Calculated properties

Within r2SCAN+rVV10, the reaction Al-O + HBr → Al-Br + H-O of one molecule with one Al-O bond in Al₂SiO₅ in the amorphous state (for one representative 1.81 Å Al–O bond, attacked Al coordinated by 4 O, leaving O by 3 Al, at 110° and 115° to the breaking bond) (remark: a learned potential made the glass) is found to have a zero-point energy correction to the pre-reaction complex energy (relative to the free gas and the empty glass) of 0.07 eV. The reaction Si-O + HF → Si-F + H-O of one molecule with one Si-O bond in La₂Si₂O₇ in the amorphous state (at one 1.61 Å bond chosen for a low-energy saddle point, where the Si under attack has 4 O neighbours and the leaving O has 1 Si and 2 La, its other bonds lying at 121° and 125° to this one) was studied in r2SCAN+rVV10 (remark: a learned potential made the glass; other bonds change too), where its zero-point energy correction to the pre-reaction complex energy (relative to the free gas and the empty glass) equals 0.05 eV.